•Si≡C3 center with H added close to the SiO2/4H-SiC{0001} interface, 0.8 Å inside 4H-SiC from interface 1, SiO2/4H-SiC on the (0001) Si face by HISS (remark: one site in one model; shallow levels aren't counted; a lower structure may be missing) => stable charge across the gap of 4H-SiC 0.00 e